Calculated properties

Within vdW-DF-C09, SbAs3Te6 (P21/m) (+3.6% biaxial strain in the (001) plane, other dimensions held) is found to have a theoretical smallest direct gap of 0.460 eV.
LaCuO3 (Ama2) was studied in PBEsol (remark: without LO-TO splitting), where its top optical phonon equals 650 cm-1.
Within r²SCAN+D3(BJ), Sc4SSeTe4 (Cm) is found to have a hole mass (harmonic mean over directions) of 0.311 m_e.
Au8Ba2Bi3P (Pm) was studied in vdW-DF3-opt2, where its density of states within about 0.4 eV of the Fermi level equals 0.311 states/eV per atom.
Within SevenNet-0+D3(BJ) (machine-learned potential), C10H8BrNO2S (P-1) (remark: doubtful: it relaxed to a cell whose proportions differ from the given one's by over 8%) is found to have a lowest optical phonon at the zone centre (negative if imaginary) of -31.91 cm⁻¹.
Within HSE12, Sc3Zr3VBi2 (P-62m) is found to have a theoretical band gap of 0.00 eV.
Within PBEsol, AuZn5 (P-62m) is found to have a density of states within about 0.2 eV of the Fermi level of 0.163 states/eV per atom and an energy relative to the Cmmm structure of -45.74 meV/atom.
Within PBEsol, UCo2Si2 (P4/nmm) is found to have a bulk modulus of 200 GPa.
Nb2CrMn3Ru6 (C2/m) was studied in PBEsol, where its net moment equals 1.05 μB/atom.
ZrHf4Co (P4/mmm) (on the lattice of ZrTi4Co) was studied in TM, where its density of states within about 0.2 eV of the Fermi level equals 0.872 states/eV per atom.
CoPtPd2Si5 (P3m1) was studied in rev-vdW-DF2, where its density of states within about 0.2 eV of the Fermi level equals 0.379 states/eV per atom.
Within r²SCAN+D3(BJ), C2H6Hg (P21/c) is found to have a mean electron mass of 0.85 m_e.
Within r²SCANh, Sn2Ge3Se2Te3 (Imm2) is found to have a theoretical smallest direct gap of 0.466 eV.
Ba3CaTa4Ir4 (I4mm) ([100] axis strained uniaxially by +1.6%) was studied in r2SCAN, where its lattice constant c equals 15.47 Å, its density equals 10.05 g/cm³, its mean distance to the nearest neighbour equals 2.883 Å, its shortest distance from Ta to its first shell of neighbours equals 2.567 Å, its longest distance from Ta to its first shell of neighbours equals 2.592 Å and its mean transverse strain equals -0.775 %.
Cs2Sn2O5 (C2/m) was studied in PBEsol, where its volume equals 19.8 Å³/atom.
Within r2SCAN, CsKGe2Sb2 (P3m1) (lattice fixed to that of CsKGe2As2) is found to have a mean distance to the nearest neighbour of 2.886 Å and a mean distance from the Sb site to its 3 nearest neighbours of 2.642 Å.
Within PBEsol, Mn6FeInO2 (Fm-3m) is found to have a volume of 12.0 Å³/atom.
Within WC, In2AlGaP2As2 (Ima2) (remark: doubtful: it includes the strain energy of another functional's geometry) is found to have an energy relative to the P2 order of 5.841 meV/atom.
Within HSE06+BSE, SiCl3 (R-3) is found to have a median energy of the optical transitions of 9.200 eV.
CsBaHgBi (F-43m) was studied in TPSS, where its hole mass (harmonic mean over directions) equals 0.369 m_e.
Within PET-OMat-S (machine-learned potential), CaFePdGe2 (I-4m2) (remark: not the ground state) is found to have a shear modulus (Hill average) of 41.17 GPa, a Young's modulus (Hill average) of 103.1 GPa, an elastic constant C11 of 116.7 GPa, an elastic constant C12 of 23.81 GPa, an elastic constant C13 of 55.10 GPa and an elastic constant C33 of 136.9 GPa.
Within MACE-MPA-0 (machine-learned potential), Ba4Al6O12Se (I-43m) is found to have a volume of 19.5 Å³/atom.
Within rVV10, VW4S6Se4 (P3m1) is found to have a density of states within about 0.4 eV of the Fermi level of 0.506 states/eV per atom, a spin polarisation near the Fermi level of 2.91 % and a largest spin moment on one atom of 0.645 μB.
Ni3Cd (Pmm2) was studied in PET-OMat-S (machine-learned potential), where its volume equals 13.1 Å³/atom.
Within r2SCAN, Ba3In2P4 (C2/c) is found to have an energy of formation of -1.02 eV/atom.
Ge3SiC4 (P-6m2) was studied in LDA, where its hole mass (harmonic mean over directions) equals 0.598 m_e.
Within SG4, Ag2ZnSnS3Te (Cm) is found to have a volume of 24.0 Å³/atom.
Within r2SCAN, CaIn2Sb (P4/mmm) (at 4.5 GPa) is found to have a lattice constant a of 4.462 Å, a lattice constant c of 4.938 Å, a density of 6.612 g/cm³, a mean distance to the nearest neighbour of 3.155 Å, a shortest distance from In to its first shell of neighbours of 3.155 Å and a longest distance from In to its first shell of neighbours of 3.328 Å.
Within HSE06+D3(BJ), HfNbPtS6 (P3m1) ([11-20] axis strained uniaxially by +2%) is found to have a density of states within about 0.2 eV of the Fermi level of 0.183 states/eV per atom.
Within PBEsol, V5W2Cr (I4/mmm) is found to have a volume of 13.4 Å³/atom.
Ag7Ga (Pmmm) was studied in PBEsol, where its lowest optical phonon at the zone centre (negative if imaginary) equals 52.37 cm⁻¹.
Within HSE06, Ti3HfCN3 (P4/mmm) ([110] axis strained uniaxially by +3%) is found to have a density of states within about 0.2 eV of the Fermi level of 0.293 states/eV per atom, an energy relative to the unstrained cell of 13.97 meV/atom and a uniaxial stress, positive in tension of 14.50 GPa.